First-principles data

γ-pentaniobium trisilicide, W dopant on a Si site, 1 in 12 by r²SCAN -> ΔE_sub 2.96 eV
Mg3BN3 in P4/mmm, Pb substituting for B, 1 in 8 by HSE (remark: doubtful) -> ΔE_sub 7.87 eV
tetragonal lead(II) titanate in P4mm, No. 99, Li dopant on a Ti site, 1 in 6 by HSE -> ΔE_sub 8.80 eV
W2Ti3V3Si8 in Pmm2, No. 25, Mn dopant on a W site (next to 6 Si, 2 Ti and 4 W), 1 in 4 by GGA-PBEsol -> ΔE_sub -0.39 eV
La4RuZn2 in C2/m, No. 12, Pd dopant on a Ru site, 1 in 4 by GGA-PBEsol -> ΔE_sub -0.62 eV
MgLa3Bi5 in P63/mcm, No. 193, Pb dopant on a Bi site (8-fold site), 1 in 20 by HSE -> ΔE_sub 0.39 eV
Zr2TiS2Se4 in P3m1, No. 156, Ta dopant on a Zr site (next to 6 Se), 1 in 8 by mBEEF (remark: doubtful: it includes the strain energy of another functional's geometry) -> ΔE_sub 2.30 eV
Ga7P6As in Cm, Ge substituting for P (site 4 of 6), 1 in 12 by GGA-PBEsol (remark: doubtful: it relaxed to a cell whose proportions differ from the given one's by over 8%) -> ΔE_sub 1.48 eV
MnGa in R-3m, No. 166, Re dopant on a Mn site (site 1 of 3), 1 in 13 by MACE-MPA-0 (machine-learned potential) -> ΔE_sub 0.64 eV
Ti2AlN in P63/mmc, Co substituting for Al, 1 in 8 by GGA-PBEsol -> ΔE_sub 1.34 eV
3R graphite (carbon), S on a lattice site, 1 in 64 by TM (remark: doubtful: it includes the strain energy of another functional's geometry) -> ΔE_sub 3.85 eV
ε-indium(II) selenide in P-6m2, No. 187, Rh dopant on an In site (site 2 of 2), 1 in 16 by HSE06+D3(BJ) (remark: doubtful: it includes the strain energy of another functional's geometry) -> ΔE_sub 2.50 eV